Calculated properties

Cr1 Mo1 S4 (P-6m2) was studied in r²SCAN+rVV10, where its volume dependence of the magnetic moment, ∂ln m/∂ln V equals 0.64 and its bulk modulus −V(∂P/∂V) equals 33.1 GPa.